Calculated properties

amorphous HfO2 with 6.7 OH per nm², then modified (OH replaced by F: 3.3 per nm²), recoil ejection of F from the surface, kick along the outward normal to the F atom, which has 2 F-Hf bonds to the surface and lies 1.93 Å below the highest atom, 1.19 nm² cell at 0 K, one trajectory after a recoil of 9.932 eV
functional: r²SCAN molecular dynamics
remark: the fragment may still share charge with the slab where its flight was stopped; a learned potential made the glass
F restoring force (t = 5.42 fs): 2.04 eV/Å
F restoring force (t = 11.14 fs): 3.35 eV/Å
F restoring force (t = 16.38 fs): 3.36 eV/Å
F restoring force (t = 23.51 fs): 2.48 eV/Å
F restoring force (t = 31.67 fs): 1.68 eV/Å
F restoring force (t = 39.13 fs): 1.29 eV/Å